DFT results

| crystal | symmetry | method | remark | result |
|---|---|---|---|---|
| TaNbIn2Se4 | P-6m2 | DFT-PBEsol | - | density of states within about 0.4 eV of the Fermi energy 0.384 states/eV per atom |
| MgCo3Ni3Sn6 | Cmm2 | DFT-PBE | - | density of states within about 0.4 eV of the Fermi energy 0.582 states/eV per atom; spin polarization P close to the Fermi level -7.65 %; highest spin moment of any atom 0.639 μB |
| Mn2ZnS3 | C2/c | optB88-vdW | not the ground state | density of states within about 0.4 eV of the Fermi energy 0.548 states/eV per atom; spin polarization P close to the Fermi level -24.88 %; highest spin moment of any atom 3.903 μB |
| NbW2MoS8 | Imm2 | PBE+D3(BJ) | doubtful: the average over energy may be far from the value at the Fermi level itself, and can even change the other way | density of states within about 0.4 eV of the Fermi energy 0.241 states/eV per atom |